First-principles data

## orthorhombic LaNi$_{4}$Ir intermetallic in Cmmm
r2SCAN results
computed electronic band gap: 0.00 eV

## rhombohedral BiLi2RbCl6 in No. 148
r2SCAN+rVV10 results
computed direct band gap with SOC: 3.37 eV

## triclinic C$_{12}$H$_{9}$BrClN$_{3}$O$_{4}$ in P-1
r2SCAN+rVV10 results
formation energy: -0.20 eV per atom

## AgAlTeS in Cc
r2SCAN+rVV10 results
average net Bader charge per Ag atom: 0.31 e
average net Bader charge per Al atom: 2.19 e
average net Bader charge per Te atom: -1.11 e
average net Bader charge per S atom: -1.39 e

## monoclinic Mo$_{4}$Al$_{17}$ intermetallic in C2/c
r2SCAN results
mean atomic volume: 15.2 Å3/atom

## monoclinic C$_{14}$H$_{14}$S$_{2}$ in P2$_{1}$/c
r2SCAN+rVV10 results
number of 2p electrons per carbon atom in filled states: 3.1
number of 1s electrons per hydrogen atom in filled states: 0.7
VBM-referenced center of mass of the occupied H 1s partial DOS: -6.05 eV
number of 3p electrons per sulfur atom in filled states: 4.1
VBM-referenced center of mass of the occupied S 3p partial DOS: -3.08 eV

## cubic Ra$_{2}$AgIO$_{6}$ in Fm-3m
r2SCAN results
first-neighbor distance r(I–O): 1.90 Å
first-neighbor distance r(Ag–O): 2.39 Å
first-neighbor distance r(Ra–O): 3.04 Å

## monoclinic yttrium gallium germanide YGaGe in Cc
r2SCAN results
interband ε$_{2}$ at 3 eV: 16
interband ε$_{2}$ at 5 eV: 10

## MgHfFe4 in F-43m
r2SCAN results
mean atomic volume: 14.2 Å3/atom

## Tl2CeMgSe4 in P2/m
r2SCAN+rVV10 results
computed electronic band gap: 0.40 eV

## K2Zn(SeO4)2·6H2O in P21/c
r2SCAN results
magnitude of the Zn quadrupole coupling constant: 12.3 MHz
highest nuclear quadrupole resonance frequency of zinc: 3.69 MHz
selenium electric field gradient (V$_{zz}$): -1.65 ×10²¹ V/m²
η of the EFG at Se: 0.67

## trigonal Ni$_{2}$CuZn$_{6}$ intermetallic in P-3m1
r2SCAN results
ρ: 8.46 g/cc

## tetragonal WPd$_{2}$Au intermetallic in P4/mmm
r2SCAN results
first-neighbor distance r(W–Pd): 2.74 Å
first-neighbor distance r(Au–Au): 2.78 Å

## tetragonal lanthanum indium antimonide La$_{2}$InSb$_{4}$ in P-4m2
r2SCAN+rVV10 results
magnitude of the In quadrupole coupling constant: 54.5 MHz
highest nuclear quadrupole resonance frequency of indium: 9.09 MHz

## SrIrO4 in Pbcm
r2SCAN results
strontium electric field gradient (V$_{zz}$): 6.07 ×10²¹ V/m²
η of the EFG at Sr: 0.74
magnitude of the Sr quadrupole coupling constant: 44.8 MHz
highest nuclear quadrupole resonance frequency of strontium: 7.12 MHz

## BaB2S3O13 in Pnma
r2SCAN results
C44: 12.0 GPa
C55: 36.2 GPa
C66: 13.0 GPa

## orthorhombic HfTiNi intermetallic in Cmcm
r2SCAN results
interband ε$_{2}$ at 0.5 eV: 45
interband ε$_{2}$ at 0.75 eV: 44
interband ε$_{2}$ at 1 eV: 39
interband ε$_{2}$ at 1.25 eV: 39
interband ε$_{2}$ at 1.5 eV: 39
interband ε$_{2}$ at 2 eV: 20

## tetragonal Sc$_{4}$In intermetallic in I4/m
r2SCAN results
absorption cross section per unit volume of a small sphere in water from 400 to 700 nm: 22 μm²/μm³
absorption cross section per unit volume of a small sphere in water from 700 to 1350 nm: 5.2 μm²/μm³

## triclinic C$_{16}$H$_{20}$Cl$_{2}$NiO$_{10}$ in P-1
r2SCAN+rVV10 results
effective DOS N$_{v}$ (T = 300 K): 3.3e+20 per cm³
VB1–VB2 splitting in the spin channel of the VBM: 0.03 eV
E$_{VBM}$ − E$_{VBM}$(opposite spin): 0.00 eV

## monoclinic Ag$_{2}$CdSnTe$_{3}$S in Cm
r2SCAN+rVV10 results
C11: 66.1 GPa
C12: 29.1 GPa
C13: 39.3 GPa
C22: 70.5 GPa
C23: 42.2 GPa
C33: 56.6 GPa

## orthorhombic ScFe$_{2}$Ga intermetallic in Pmma
r2SCAN results
interband ε$_{2}$ at 0.5 eV: 60
interband ε$_{2}$ at 0.75 eV: 46
interband ε$_{2}$ at 1 eV: 37
interband ε$_{2}$ at 1.25 eV: 27
interband ε$_{2}$ at 1.5 eV: 26
interband ε$_{2}$ at 2 eV: 19

## tetragonal potassium iron selenide K$_{4}$FeSe$_{4}$ in P4$_{2}$/nmc
r2SCAN+rVV10 results
number of 3p electrons per potassium atom in filled states: 6.0
centroid of the occupied K 3p PDOS (E$_{F}$ = 0): -13.51 eV
number of 3d electrons per iron atom in filled states: 6.3
centroid of the occupied Fe 3d PDOS (E$_{F}$ = 0): -3.73 eV
number of 4p electrons per selenium atom in filled states: 5.0
centroid of the occupied Se 4p PDOS (E$_{F}$ = 0): -1.56 eV

## In3GaF6 in Fmmm
r2SCAN results
electron mass parallel to the a-axis: 0.16 mₑ
electron effective mass along c: 1.1 mₑ
m$_{e}$* along b: 3.1 mₑ

## orthorhombic YRuZn$_{2}$ intermetallic in Pnma
r2SCAN results
unscreened intraband plasma energy: 2.90 eV
minimum Drude plasma frequency over polarization directions: 2.18 eV
lowest volume plasmon energy E$_{p}$: 14.15 eV
−Re(ε)/Im(ε) at a wavelength of 633 nm: 0.08
opaque-surface solar absorptance α$_{sol}$: 41 %
daylight transmission at 10 nm thickness: 26 %

## monoclinic VTeSe in C2/m
HSE06 results
computed electronic band gap: 0.00 eV

## orthorhombic LaNiCu$_{2}$Zn intermetallic in Imm2
r2SCAN results
remark: metallic, and in good metals electrons carry most of the heat
K/μ: 4.03
longitudinal sound velocity v$_{L}$: 4.05 km/s
speed of sound (transverse waves): 1.75 km/s
Debye sound velocity v$_{D}$: 1.97 km/s
θ$_{D}$: 229 K
minimum lattice thermal conductivity κ$_{min}$: 0.64 W m⁻¹ K⁻¹

## monoclinic thallium silver mercury sulfide TlAgHgS$_{2}$ in C2/m
r2SCAN+rVV10 results
computed electronic band gap: 0.55 eV

## Sr3Ag7Al2 in R-3m
r2SCAN results
N_4d(E$_{F}$) of Sr in states/(eV·Sr atom): 0.80
N_4d(E$_{F}$) of Ag in states/(eV·Ag atom): 0.048
N_3p(E$_{F}$) of Al in states/(eV·Al atom): 0.50

## tetragonal NbCuGeSi in P4/nmm
r2SCAN results
magnitude of the Cu quadrupole coupling constant: 7.70 MHz
highest nuclear quadrupole resonance frequency of copper: 3.85 MHz
germanium electric field gradient (V$_{zz}$): -10.2 ×10²¹ V/m²
η of the EFG at Ge: 0.00
magnitude of the Ge quadrupole coupling constant: 48.4 MHz
highest nuclear quadrupole resonance frequency of germanium: 8.07 MHz

## rhombohedral CaLaTeSe in R3m
r2SCAN+rVV10 results
average net Bader charge per Ca atom: 1.44 e
average net Bader charge per La atom: 1.55 e
average net Bader charge per Te atom: -1.44 e
average net Bader charge per Se atom: -1.55 e

## cubic Ba$_{3}$Ni$_{4}$In$_{4}$ intermetallic in I-43m
r2SCAN results
first-neighbor distance r(Ni–Ni): 2.49 Å
first-neighbor distance r(Ni–In): 2.64 Å
first-neighbor distance r(Ba–In): 3.35 Å

## rhombohedral cerium protactinium oxide CePaO$_{4}$ in R-3m
r2SCAN results
density of states effective mass for electrons: 15 mₑ
effective density of states at the conduction band edge at 300 K: 1.4e+21 per cm³
gap to the next-higher conduction band in the same spin channel: 0.00 eV
hole effective mass: 24 mₑ
hole DOS effective mass: 23 mₑ
effective DOS N$_{v}$ (T = 300 K): 2.7e+21 per cm³